Simulation summary

At the r²SCAN level, TaAu5 (space group Amm2, orthorhombic) shows a V/N of 17.4 A^3/atom.

According to HSE06, Si replacing Ga (Si_Ga) in La2Au4GaGe3 (space group P-4m2, tetragonal) (1 in 4) has a substitution energy of 0.53 eV.

At the r2SCAN+D3(BJ) level, Bi replacing Ta (Bi_Ta) in 3R-TaSe2 (space group R3m, rhombohedral) (6.25% Bi) shows a lattice constant a of 3.482 angstrom, a unit-cell edge length c of 19.35 angstrom, an average nearest-neighbor distance at the 6-coordinate dopant site of 2.846 angstrom and an atomic volume change ΔΩ/Ω0 of 2.263 %.

According to HISS+SOC, a (10-10)-oriented Mg3Y3PtSi2 surface (space group P-62m, hexagonal) (18.6 Å film) has a density of states within about 0.2 eV of the Fermi energy of 0.222 states/eV per atom.

According to GGA-PBEsol, a (100)-oriented CeNi2P2 surface (space group I4/mmm, tetragonal) (7.8 Å film) has a density of states within about 0.2 eV of the Fermi energy of 1.589 states/eV per atom, a spin polarization near the Fermi level of 49.14 % and a largest local spin magnetic moment μ_spin of 0.726 μ_B.

At the HSE06 level, a (110) film of Ti3Fe2Pd (about 8 Å thick (on the ordered crystal's own axes), with Ru for the outermost Fe) shows a computed energy gap of 0.00 eV.

According to MS1, the (100) surface of NbPd (space group C2/m) (4.5 Å film) (remark: doubtful) has a density of states within about 0.2 eV of the Fermi energy of 0.781 states/eV per atom.

At the r²SCAN level, InGa2AlP4 (space group P-42m) shows a V/N of 21.6 A^3/atom.

According to r²SCAN, a neutral missing Sc atom (v_Sc) in Sc4Sn3 (space group I-43d, cubic) (28-atom cell) (remark: doubtful: the average over energy may be far from the value at the Fermi level itself, and can even change the other way) has a density of states within about 0.4 eV of the Fermi energy of 0.511 states/eV per atom.

According to r2SCAN+SOC, a neutral missing Al atom (v_Al) (next to 8 Al, 2 Mo and 2 Ti) in TiWMoAl9 (space group Fmm2, orthorhombic) (36-atom cell) has a density of states within about 0.4 eV of the Fermi energy of 0.243 states/eV per atom.

According to GGA-PBEsol, Ti replacing Ta (Ti_Ta) in AlB2-type TaB2 (space group P6/mmm, hexagonal) (1 in 8) has a density of states within about 0.4 eV of the Fermi energy of 0.302 states/eV per atom.

At the GGA-PBEsol level, a (010)-oriented Li3TaO4 surface (space group C2/m, monoclinic) (7.6 Å film) shows an ionization potential (IP) of 6.79 eV.

According to PET-OMat-S (machine-learned potential), CsRbTlBi (space group Imm2, orthorhombic) (remark: without LO-TO splitting) has a highest phonon wavenumber at q = 0 (without LO–TO splitting) of 90 cm⁻¹.

At the GGA-PBEsol level, a (11-20)-oriented CoNi4Cu3 surface (space group P3m1, trigonal) (6.2 Å film) shows a computed energy gap of 0.00 eV.

According to r2SCAN+rVV10, Ti replacing Al (Ti_Al) in chalcopyrite AgAlSe2 (1 in 10) has a substitution energy of 0.07 eV.

At the HSE06 level, PdNiF6 (space group R-3, rhombohedral) shows a V/N of 12.3 A^3/atom.

According to HSE06, a (100) film of Y5P4S (about 9 Å thick ({310} on the underlying cubic axes), with Sc for the outermost Y) has a density of states within about 0.2 eV of the Fermi energy of 0.210 states/eV per atom.

According to r²SCAN, Li replacing In (Li_In) in wolframite-type InNbO4 (1 in 8) has a substitution energy of 4.20 eV.

According to vdW-DF3-opt2, α′-Ag3In has a density of states within about 0.4 eV of the Fermi energy of 0.329 states/eV per atom.

According to GGA-PBEsol, a (11-20)-oriented CdAlAsSe surface (space group R3m, rhombohedral) (4.1 Å film) has an ionization potential (IP) of 5.81 eV.

According to HSE06, Ag12Ga3Sn (space group P4/mmm) (remark: doubtful) has a density of states within about 0.4 eV of the Fermi energy of 0.297 states/eV per atom.

According to r²SCAN, the (001) surface of YCu3P2 (space group C2/m) (12.7 Å film) (remark: doubtful: it includes the strain energy of another functional's geometry) has a γ_surf of 0.98 J m⁻².

According to TASK, the neutral N interstitial (N_i) in TiCuAl4 (space group I4/mmm, tetragonal) (24-atom cell) has a density of states within about 0.4 eV of the Fermi energy of 0.384 states/eV per atom.

In experiments on CdO (Fm-3m), the Debye temperature is 255 K (NaCl structure, diffraction, divalent-ion scattering factors, X-ray Debye-Waller factors). According to r²SCAN, rocksalt CdO has a polycrystalline longitudinal elastic wave velocity vl of 5.229 km s⁻¹, an isotropic aggregate VS of 2.576 km s⁻¹ and an elastic Debye temperature θD of 364.5 K.